DFT results

Within vdW-DF-cx, Sc2SeSI2 (Pmm2) is found to have a ΔE_f of -1.61 eV/atom. Sc3Be8P8 (P-3m1) was studied in r2SCAN, where its ΔE_f equals -0.77 eV/atom. Within r2SCAN, Ag2O (P42/mnm) is found to have a ΔE_f of -0.04 eV/atom. In experiments on Ag2O (Pn-3m), the formation enthalpy is -31.05 kJ/mol (298.15 K). TlGe2SbSe6 (P1) was studied in r2SCAN+rVV10, where its ΔE_f equals -0.30 eV/atom. AuAlTe2 (I-42d) (no spin) was studied in r2SCAN+rVV10, where its ΔE_f equals -0.30 eV/atom. Within r2SCAN, NaBiMgO4 (Imma) is found to have a ΔE_f of -1.73 eV/atom. CsSbSe2 (Cc) was studied in r2SCAN, where its ΔE_f equals -0.81 eV/atom. Within r2SCAN, NaPb2SbS4 (Fmm2) is found to have a ΔE_f of -0.72 eV/atom. Within r2SCAN, LuCuSn (P63mc) is found to have a ΔE_f of -0.60 eV/atom. Na4Bi2Te (I4/mmm) was studied in optB86b-vdW, where its ΔE_f equals -0.55 eV/atom. Within r2SCAN, SnOsS (Pmn2_1) is found to have a ΔE_f of -0.21 eV/atom. Within r2SCAN+rVV10, Na2TiNiH6 (P4mm) is found to have a ΔE_f of -0.29 eV/atom. Within r2SCAN+rVV10, RbCuTe (Cmcm) is found to have a ΔE_f of -0.64 eV/atom. Within r2SCAN+rVV10, Cs2GeI4 (I4/mmm) is found to have a ΔE_f of -1.17 eV/atom. ordered K0.525Na0.475Cl (Imm2) was studied in r2SCAN+rVV10, where its ΔE_f equals -2.18 eV/atom. Within vdW-DF3-opt2, Cs2Ag3Cl (P321) (no spin) is found to have a ΔE_f of -0.68 eV/atom.